Calculations on SrMgAg2In2 intermetallic (space group P-3m1, no. 164) with GGA-PBEsol yield a formation enthalpy of -0.3 eV atom⁻¹.